First-principles data

Formula; Space group; Method; c33 [GPa]; c44 [GPa]; Direction-averaged ω_p [eV]; Basal-plane Drude plasma energy ħω_p [eV]; Drude plasma energy ħω_p along the c axis [eV]; Directionally averaged resistivity–mean free path product [10⁻¹⁶ Ω m²]
tetragonal Hf3In2Al; P4/mmm; PBEsol; 173.5; 86.01; 4.936; 5.650; 3.041; 11.52